LDA run on PtSe2Br2, atomically thin sheet finished: CBM depth below vacuum = 5.41 eV
mBEEF run on monoclinic InAlPSb (space group Cm), Va_Al× (site 3 of 4), 32-site supercell finished: computed ε(lowest unoccupied) − ε(highest occupied) = 0.000 eV